[r²SCAN+rVV10] C14H18Cu2N2O14 (space group P-1), (01-1) facet, terminated by H (out of HO) over HO, 2 H, 2 H, O (out of HO) and H: surface energy = 0.23 J/m²